First-principles data

According to r2SCAN meta-GGA, La2Pd2Au3 (C2/m) (-0.75% biaxial strain in the (010) plane) has a calculated energy gap of 0.0 eV. According to WC, Au1 Pd2 Tl1 (P4₂/mmc) (pressurized to 4 GPa) has a density of states within about 0.4 eV of the Fermi energy of 0.366 states/eV per atom.